DFT results

At the r²SCAN on HSE06 geometries level, Pt_Ga in gallium arsenide (GaAs) (charge +1, spin 1, about Cs symmetry, nucleus: As with 4 Ga at 2.45 to 2.46 Å, 6.18 Å from the atom with the most spin) (remark: the ground state is unsure; sensitive to the k-mesh; the isotropic part lacks core polarization; in a test radical the isotropic part was over 25% off the all-electron value) shows a ⁷⁵As isotropic hfcc of 22.0 MHz and a b(⁷⁵As) (anisotropic hf term, A∥ = a + 2b) of 4.39 MHz.

According to RPBE//r²SCAN+rVV10, the reaction Si* + 2 B(CH3)3(g) → [2 B in Si's place, with 2 CH3 adsorbed]* + Si(CH3)4(g) at a top Si atom (originally bonded to 4 O) on amorphous SiO2 with 1.4 free OH per nm² (1.45 nm² cell) (remark: not checked against measurements; a state may be metastable; another Si also takes a fifth neighbour, which the equation doesn't show; one patch of a glass that a learned potential made; the site is in a strained three-membered ring; the surface is metastable, as it has a lower form) has a calculated reaction energy of the conversion reaction of -1.74 eV.

At the LDA level, wurtzite AlN with Zn on 12.5% of the cation sites and Ge on 12.5% of the cation sites (stress-free, one quasi-random Al36Zn6Ge6N48 cell, lowest unconstrained path found for polarization reversal in 48 formula units) (remark: not checked against measurements) shows an energy barrier for polarization reversal of 90.5 meV per formula unit.

According to LAK on r²SCAN geometries, an O atom (bonded to 2 Ga and 1 Zn; 2.76 Å from the defect) (the higher in coupling of 2 such) at an O vacancy with one H 3.6 Å away (charge -1; as H on metal; the missing O was bonded to 2 Ga and 1 Zn; the metals nearest to the vacant site are Ga at 1.5 Å, Ga at 1.6 Å, Zn at 2.1 Å, Ga at 3.2 Å and Ga at 3.2 Å) in amorphous Ga-Zn-O with Ga:Zn = 2:1 (remark: such values missed their lab check; a learned potential made the glass; metals trap two of the electrons; includes a lasting rearrangement of the glass) has a NQCC C_Q for ¹⁷O of 5.54 MHz.